compound, system, functional, remark, result
copper cluster (n = 4) on a bare GaAs(110) substrate, "lowest form found, unreacted with the surface", r2SCAN+rVV10, this method missed its lab check; an atom lies within the surface; includes a change of depth between the clusters; the intact adatom is only metastable; rests on an intact structure that is metastable against reacting with the surface, energy to detach one atom as an isolated adatom 1.22 eV
gaseous GaCl2(hmds), name: (bis(trimethylsilyl)amido)dichlorogallium, G0W0@ωB97X-D3(BJ)//ωB97X-D3(BJ), not checked against measurements, "binding energy of occupied level 14 (counted from the highest, with levels of like energy grouped) 14.8 eV; binding energy of occupied level 15 (counted from the highest, with levels of like energy grouped) 15.1 eV; binding energy of occupied level 16 (counted from the highest, with levels of like energy grouped) 16.0 eV; binding energy of occupied level 17 (counted from the highest, with levels of like energy grouped) 16.8 eV; binding energy of occupied level 18 (counted from the highest, with levels of like energy grouped) 22.2 eV; binding energy of occupied level 19 (counted from the highest, with levels of like energy grouped) 22.8 eV"
Zn in fcc Ir (at the Σ3 (112)[1-10] STGB), "substituting for Ir, 1.38 solute atoms per nm²", r²SCAN, -, "shortest Zn-Ir distance 2.67 Å; Bader charge of the Zn solute 0.69 e; expansion normal to the boundary, relative to the clean one -0.01 Å"
Si-C cleavage by NH2O⁻(aq) in Si(OH)2F-CH2SiH3 (cluster model for SiC or SiCO), "3 further explicit waters, etchant at 1 mol/L, associative path", ωB97M-V/C-PCM//B3LYP-D4, "this method missed its lab check; the change with temperature is unreliable; B3LYP-D4 and ωB97M-V disagree, so the saddle may be misplaced", "log10 of the Eyring rate per bond in s⁻¹ (80 °C, 1 mol/L of etchant) -8.4"